First-principles data

compound	space group	method	theoretical excess of a free layer's least direct gap over its band gap [eV]	depth of a free layer's highest filled level below the vacuum's [eV]	step in the vacuum level across a free layer [eV]	theoretical excess of a free layer's band gap over the crystal's [eV]	net moment of a free layer [μB per nm²]
H2MgO2	Cmc21, No. 36	r²SCAN+rVV10	0.00	5.49	0.00	-0.70	0
As2S3Se2Ti	C2, No. 5	vdW-DF-cx	0.00	5.37	0.00	0.20	0
BiI2STl	P21/m, No. 11	rev-vdW-DF2	0.00	6.35	0.00	0.11	0
2H-MoTe2	P63/mmc, No. 194	r²SCAN+D4	0.00	5.04	0.00	0.24	0
PdS2	P-3m1	vdW-DF-cx	0.25	6.37	0.00	1.21	0
BiPoF	P3m1	r²SCAN+rVV10	0.00	5.29	0.44	0.83	0
GeAs	P3m1	r²SCAN+D4	0.55	5.54	0.10	1.14	0
BiInPbTe4	P3m1, No. 156	r²SCAN+rVV10	0.29	5.28	0.82	-0.07	0
AsSbTe4	P21, No. 4	r²SCAN+rVV10	0.00	4.49	0.00	0.78	0
TlBiSe2	R-3m	PBE	0.36	5.11	1.69	0.50	0
W2TeSeS2	Pmn21	vdW-DF3-opt2	0.08	5.53	1.13	0.86	0
PdICl	P3m1	r²SCAN+rVV10	0.21	6.15	0.90	0.44	0
InSbSe3	R3m, No. 160	rev-vdW-DF2	0.69	5.41	0.88	-0.17	0
BrClZr	P63mc, No. 186	r²SCAN+rVV10	0.61	4.03	0.36	0.24	0
GeI2La2	R-3m, No. 166	rev-vdW-DF2	0.00	5.01	0.00	0.03	0
GeI3Li	P3m1, No. 156	r²SCAN+D4	0.00	6.56	1.24	-0.05	0